Computed values

At the r2SCAN with HSE06 band edges level, PdTe on β-Ga2O3(100) (remark: this method failed its lab check) shows an electron barrier of 1.02 eV and a hole barrier of 3.17 eV.
According to r2SCAN with HSE06 band edges, the GaN(10-10)–TaGe<sub>2</sub> interface (remark: this method failed its lab check) has an electron barrier of 0.85 eV and a hole barrier of 2.30 eV.
According to HSE06 hybrid DFT, AgAlS<sub>2</sub>(101) [I-42d] deposited on CuInS<sub>2</sub>(101) [I-42d], fit 2 (remark: this method missed its lab check) has a valence offset (film less substrate) of -1.02 eV and a conduction offset (film less substrate) of 0.98 eV.
According to r2SCAN meta-GGA, PdCu on GaAs(001) has an interface energy of 0.19 J/m².
At the HSE06 + SOC level, the interface of Al<sub>0.6875</sub>In<sub>0.3125</sub>P with AlAs, pseudomorphic on GaAs(001) shows an electron barrier from the first layer into the second of 0.135 eV, a hole barrier from the first layer into the second of -0.250 eV, a calculated first layer's gap of 2.087 eV and a calculated second layer's gap of 1.971 eV.
According to r2SCAN+rVV10 with HSE06 band edges, BiOF(001) [P4/nmm] deposited on Ba<sub>2</sub>ZrO<sub>4</sub>(001) [I4/mmm] has a valence offset (film less substrate) of -0.89 eV.
According to r2SCAN with HSE06 band edges, TaRu on Ga2AsP(001) (remark: this method failed its lab check) has an electron barrier of 1.16 eV and a hole barrier of 0.65 eV.
At the r2SCAN+rVV10 level, CuZn(110)/MgTiO<sub>3</sub>(10−14) (remark: this method failed a lab check: a work of adhesion's change between two substrates) shows a work of separation of 0.90 J/m², a work of adhesion (at most twice the metal's surface energy) of 0.90 J/m² and a contact angle of 116 degrees.
According to r2SCAN meta-GGA, amorphous Si0.9Sc0.1O1.95 on GaN (remark: a learned potential made the glass) has an insulator density of 2.341 g/cm³ and an insulator's optical permittivity of 2.259.
According to r2SCAN with HSE06 band edges, the β-Ga<sub>2</sub>O<sub>3</sub>(100)–TaNi<sub>2</sub>Ga interface (remark: this method failed its lab check) has an electron barrier of 0.46 eV and a hole barrier of 3.72 eV.
According to r2SCAN with HSE06 band edges, the AlAs(110)–NiSi interface (remark: this method failed a lab check: a barrier's change between two contacts on one III–V crystal; this method failed a lab check: a barrier's change between two nitrides or other such compounds on Si or Ge) has an electron barrier of 0.81 eV and a hole barrier of 1.18 eV.
According to r2SCAN+rVV10, Ir(111) on NiSi(210) (MnP structure) has a spacing of 1.65 Å.
According to r2SCAN+rVV10 with HSE06 band edges, the HfB<sub>12</sub>(110) [Fm-3m]/Y<sub>2</sub>O<sub>3</sub>(110) [Ia-3] interface (remark: this method failed a lab check: a barrier's change between two metals on one substrate) has an electron barrier of 1.78 eV and a hole barrier of 3.90 eV.
According to r2SCAN+rVV10, Hf<sub>2</sub>Ge(112) [I4/mcm] deposited on Sr<sub>3</sub>SiO<sub>5</sub>(110) [P4/ncc] (remark: this method failed a lab check: work of separation) has a work of separation of 1.74 J/m².
At the r2SCAN+rVV10 level, TaS<sub>3</sub>(10-1) [P2<sub>1</sub>/m] deposited on CdS(11-20) [P6<sub>3</sub>mc] (remark: this method failed a lab check: work of separation) shows a work of separation of 0.29 J/m².
According to r2SCAN meta-GGA, the AlP(001)–PtIn<sub>2</sub> interface has an interface energy of 1.12 J/m².